Calculated properties

Within optB88-vdW, a Sr-for-Ba substitution (Sr_Ba) in Ba3MnN3 (barium manganese nitride) (P6_3/m) (1 in 12) (remark: doubtful) is found to have a cell spin magnetic moment of 3.864 μB.
I substituting for Se in a sheet of VSe2 (4.17% I) was studied in HSE, where its cell spin magnetic moment equals 13 μB and its maximum site-projected spin moment equals 1.475 μB.
Within GGA-PBEsol, a Pb-for-Na substitution (Pb_Na) in sodium hexatitanate (C2/m) (1 in 4) (remark: doubtful) is found to have a cell spin magnetic moment of 0.329 μB and a maximum site-projected spin moment of 0.041 μB.
Within GGA-PBEsol, Co substituting for Mg in chalcopyrite MgSiP2 (I-42d) (1 in 16) is found to have a cell spin magnetic moment of 3 μB and a maximum site-projected spin moment of 1.811 μB.
Within r²SCAN, a Mn-for-Ag substitution (Mn_Ag) (6-fold site) in Ag4TeO4S (P2_13) (1 in 16) (remark: doubtful: the moment doesn't fit the electron count, so bands are partly filled on this k-mesh) is found to have a cell spin magnetic moment of 4.25 μB and a maximum site-projected spin moment of 4.074 μB.
Within BEEF-vdW, a Ge-for-Al substitution (Ge_Al) in AlTiNbO6 (aluminum titanium niobium oxide) (Cc) (1 in 4) is found to have a cell spin magnetic moment of 1 μB and a maximum site-projected spin moment of 0.630 μB.
A Bi-for-Sn substitution (Bi_Sn) (site 1 of 2) in MgGeSn2O6 (R3) (1 in 8) was studied in GGA-PBEsol, where its cell spin magnetic moment equals 0.999 μB and its maximum site-projected spin moment equals 0.099 μB.
A Ru-for-Ta substitution (Ru_Ta) in fergusonite yttrium tantalate (C2/c) (1 in 4) was studied in GGA-PBEsol, where its cell spin magnetic moment equals 3 μB and its maximum site-projected spin moment equals 1.514 μB.
Within TASK, the neutral H self-interstitial (H_i) in Fr2MgH4 (francium magnesium hydride) (I4/mmm) (35-atom cell) is found to have a cell spin magnetic moment of 1 μB.
Neutral interstitial H (H_i) in ordered In0.75Ga0.25As (R3m) (48-atom cell) was studied in GGA-PBEsol (remark: doubtful), where its cell spin magnetic moment equals 0.380 μB and its maximum site-projected spin moment equals 0.021 μB.
Au substituting for Cu in AgCuF6 (R-3) (1 in 4) was studied in GGA-PBEsol, where its cell spin magnetic moment equals 2 μB.
Within BEEF-vdW, Rb substituting for Ba (site 1 of 2) in Ba4GaTaO8 (Cmmm) (8.33% Rb) is found to have a cell spin magnetic moment of 0.999 μB and a maximum site-projected spin moment of 0.150 μB.